Calculated properties

1. Ga₃Al₃P₄As₂ (Pm, no. 6), tin replacing arsenic (Sn_{As}) (next to 1 Al and 3 Ga), 1 in 4: r²SCAN (remark: doubtful) total magnetic moment per cell 0.111 μ_B, max. atomic spin moment ms 0.021 μ_B
2. La3Ga (P63/mmc), Al substituting for Ga, 1 in 6: r²SCAN cell parameter a 7.232 Å, c-axis lattice parameter 5.333 Å, mean dopant-site bond length (CN = 12) 3.420 Å, ΔV_atom/V_atom 0.574 %
3. LaScC (Pmmn), neutral N interstitial, 36-atom cell: r²SCAN+SOC D(E) averaged from about 0.4 eV below to about 0.4 eV above EF 0.710 states/eV per atom
4. intermetallic WIr₂Al (P4/mmm, no. 123), (110) facet, 4.0 Å film: r²SCAN specific surface energy 2.97 J/m2
5. K2NaBi (P63/mmc), neutral Na vacancy, 32-atom cell: r²SCAN total magnetic moment per cell 1 μ_B, max. atomic spin moment ms 0.203 μ_B
6. Cu2GeSe2Te (Imm2), (100) surface, 6.1 Å film: HSE computed band gap 0.00 eV
7. gallium orthotantalate (C2/m, no. 12), (110) facet, 3.6 Å film: HSE electron affinity 3.10 eV
8. manganese vanadium tungsten oxide MnV₂WO₈ (Cmmm, no. 65): PBEsol+DMFT computed band gap 0.00 eV